Computed values

Within r2SCAN+U, LiAc2FeO6 (space group Fm-3m) is found to have a shear modulus of 90.9 GPa and a Young's modulus (Y) of 227 GPa.

BiCaO2Cl (space group P21/m) was studied in r2SCAN+rVV10, where its mass density equals 5.42 g/cm3, its formation energy ΔE_cp relative to the most competing phases equals -67 meV/atom and its cohesive energy (E_coh) equals 4.64 eV per atom.

Within DFT-HSE06, NiMgO2 (space group R-3m) is found to have a theoretical band gap of 5.2 eV.

Ir2Os2CeB4 (space group P42) was studied in DFT-PBE, where its theoretical band gap equals 0.0 eV.